Calculated properties

Hf5Se6Te4 (Cm, No. 8), 2D sheet, 1 layer / vdW-DF2 (remark: doubtful: the gap is so narrow that the bands may be crossed or inverted) / calculated E_g 0.05 eV
KZnSb (P-6m2, No. 187) / GW (G0W0 from r2SCAN) / calculated E_g 1.31 eV
MgZrSb(001) surface (P4/nmm, No. 129), 14.7 Å film / hybrid DFT (HSE06) / calculated E_g 0.00 eV
IrCo2Pt (R-3m), (11-20) surface, 5.3 Å film / SOGGA / calculated E_g 0.00 eV
AgCu(100) surface (P4/nmm, No. 129), 4.3 Å film / hybrid DFT (HSE06) / calculated E_g 0.00 eV
Cs3KS2 (P-4m2) / DD-r2SCANH / calculated E_g 3.79 eV
AlB2-type HfB2(11-20) surface (P6/mmm, No. 191), 10.9 Å film / DFT (PBEsol) / calculated E_g 0.00 eV; vs observed: bulk HfB2 (P6/mmm): band gap 0 eV (a metal, no gap)
ScPtSn, thin film exposing the (10-10) face, about 8 Å thick, with Ni for the outermost Pt / hybrid DFT (HSE06) / calculated E_g 0.00 eV
Ba2LaRuS2O4 (I4/mmm, No. 139) / r2SCAN+D3(BJ)-ATM (remark: not the ground state) / calculated E_g 0.47 eV
WMoPt4, thin film exposing the (110) face, about 8 Å thick / HSE12s / calculated E_g 0.00 eV
MgZr2Rh(110) surface (P4mm, No. 99), 4.6 Å film / hybrid DFT (HSE06) / calculated E_g 0.00 eV
K2LiInAs2(110) surface (Cmce, No. 64), 4.9 Å film / hybrid DFT (HSE06) / calculated E_g 1.21 eV
BaH4O2Br2(001) surface (C2/c, No. 15), 11.4 Å film / HSE12s / calculated E_g 5.66 eV
Ba4AgGe(001) surface (C2/c, No. 15), 9.2 Å film / hybrid DFT (HSE06) / calculated E_g 0.00 eV
NbRu3Ge2(101) surface (P4/mmm, No. 123), 11.4 Å film / hybrid DFT (HSE06) / calculated E_g 0.00 eV
Ga8S8Te3Se (Pmm2, No. 25) / CAM-B3LYP / calculated E_g 5.81 eV